Computed values

tantalum mononitride (TaN) (space group #187), Brᵢ diffusion, parallel to [001], the direction of highest diffusivity, at equilibrium Br replaces one N and pushes it off its site; PBEsol + harmonic transition-state theory on rescaled r2SCAN geometries and vibrations (remark: not checked against measurements; the small cell strains the interstitial, raising its energy; the small cell strains the saddle, raising its energy; a lower path may have been missed; most of the impurity would be trapped at vacancies, so a measured diffusivity would be lower; reaching this path from the most stable site may cost more); log10 of the diffusion coefficient in m²/s at 100 °C -78.2; log10 of the diffusion coefficient in m²/s at 400 °C -46.5; log10 of the diffusion coefficient in m²/s at 800 °C -31.9; Arrhenius activation energy Ea of diffusion at 400 °C 5.26 eV; log₁₀[D₀/(m² s⁻¹)] at 400 °C -7.2